| compound | case | method | E_ZPE [eV] |
|---|---|---|---|
| gaseous Ge(SMe)4⁻ | doublet, anion of: tetrakis(methanethiolato)germane | ωB97X-D3(BJ) | 4.260 |